{"compound": "clean Ru(0001) surface", "system": "reaction Ru(EtCp)2 → C14H17Ru* + H* (by C-H scission; Ru(EtCp)2 = bis(ethylcyclopentadienyl)ruthenium) at a full inhibitor layer of 2,2,6,6-tetramethyl-3,5-heptanedione (enol) (bound by Hthd → C11H19O2* + ½ H2; 1.9 per nm²), 1.57 nm² cell", "method": "r²SCAN+rVV10", "remark": "not checked against measurements", "reaction energy from the separated reactants to the adsorbed products [eV]": 0.88}